We ran r2SCAN+rVV10 on testibiopalladite (PdSbTe) and found that its G-modulus is 37 GPa and its tensile modulus is 99 GPa. When Th2Cu2In in Cmmm is calculated with GGA-PBEsol, the G-modulus is 30 GPa and the tensile modulus is 80 GPa. When LaSc2O4 in Cmcm is calculated with r2SCAN meta-GGA, the G-modulus is 88 GPa and the tensile modulus is 225 GPa. When Sr2Nb5O9 in P4/mmm is calculated with r2SCAN+rVV10, the G-modulus is 112 GPa and the tensile modulus is 284 GPa. We ran r2SCAN meta-GGA on Tm3Ir2Si3 in Cmcm and found that its G-modulus is 60 GPa and its tensile modulus is 157 GPa. When Ho2TeSe2 in Immm is calculated with r2SCAN+rVV10, the G-modulus is 26 GPa and the tensile modulus is 66 GPa. We ran r2SCAN meta-GGA on CaNi2O4 in Cmcm and found that its G-modulus is 82 GPa and its tensile modulus is 215 GPa. When ScCu4P2 in P4_2/mnm is calculated with r2SCAN meta-GGA, the G-modulus is 62 GPa and the tensile modulus is 162 GPa. When ThCu2Si2 in I4/mmm is calculated with r2SCAN meta-GGA, the G-modulus is 80 GPa and the tensile modulus is 202 GPa. We ran r2SCAN+D4 on BiSb in R3m and found that its G-modulus is 21 GPa and its tensile modulus is 53 GPa. When YGa3 in P6_3/mmc is calculated with r2SCAN meta-GGA, the G-modulus is 46 GPa and the tensile modulus is 116 GPa. When BiPd2Te2 in P6_3/mmc is calculated with r2SCAN+rVV10, the G-modulus is 22 GPa and the tensile modulus is 59 GPa. We ran r2SCAN meta-GGA on CuGePS in Pca2_1 and found that its G-modulus is 47 GPa and its tensile modulus is 118 GPa. When Mg2Pd3Au in P2_1/m is calculated with r2SCAN+rVV10, the G-modulus is 43 GPa and the tensile modulus is 115 GPa. When quartz-type germanium dioxide is calculated with r2SCAN meta-GGA, the G-modulus is 27 GPa and the tensile modulus is 67 GPa. Measurements on GeO2 (amorphous) find a Young's modulus of 43 GPa. Measurements on GeO2 (amorphous, vitreous) find a shear modulus of 18.1 GPa (298 K). When Tc2FeSn3 in Cmmm is calculated with r2SCAN meta-GGA, the G-modulus is 65 GPa and the tensile modulus is 166 GPa. When Ca3AlN in Pm-3m is calculated with r2SCAN meta-GGA, the G-modulus is 39 GPa and the tensile modulus is 95 GPa. We ran r2SCAN+rVV10 on Cu2InAlSe4 in I-4 and found that its G-modulus is 26 GPa and its tensile modulus is 70 GPa. We ran r2SCAN+rVV10 on RbAs in P2_12_12_1 and found that its G-modulus is 8 GPa and its tensile modulus is 22 GPa. We ran r2SCAN meta-GGA on MgPd5Se in P4/mmm and found that its G-modulus is 50 GPa and its tensile modulus is 134 GPa. When La2Ni3Ge5 in Ibam is calculated with r2SCAN meta-GGA, the G-modulus is 60 GPa and the tensile modulus is 152 GPa. We ran r2SCAN meta-GGA on Mg5Tc2 in I4/mmm and found that its G-modulus is 40 GPa and its tensile modulus is 99 GPa. We ran r2SCAN meta-GGA on Sr24Ca7PdO32 in R3m and found that its G-modulus is 60 GPa and its tensile modulus is 147 GPa. We ran r2SCAN+rVV10 on ZnSnSb2 (zinc tin antimonide) in I-42d and found that its G-modulus is 27 GPa and its tensile modulus is 69 GPa. When Ta8Ru in I4/mmm is calculated with r2SCAN meta-GGA, the G-modulus is 64 GPa and the tensile modulus is 175 GPa. When Ca47MnSn16O16 in I4/mmm is calculated with r2SCAN meta-GGA, the G-modulus is 51 GPa and the tensile modulus is 119 GPa. We ran GGA-PBEsol on V3SiN in Cmcm and found that its G-modulus is 115 GPa and its tensile modulus is 296 GPa. We ran r2SCAN+rVV10 on GdPdZn in P-62m and found that its G-modulus is 30 GPa and its tensile modulus is 82 GPa. When PtPbBi in P2/m is calculated with r2SCAN meta-GGA, the G-modulus is 20 GPa and the tensile modulus is 56 GPa. When TlLa2I2 in R-3m is calculated with r2SCAN+rVV10, the G-modulus is 9 GPa and the tensile modulus is 23 GPa. When PtCrSbO6 in P4_2nm is calculated with r2SCAN+U, the G-modulus is 102 GPa and the tensile modulus is 267 GPa. We ran r2SCAN meta-GGA on SrSc4Pt5 in P4/mmm and found that its G-modulus is 44 GPa and its tensile modulus is 119 GPa.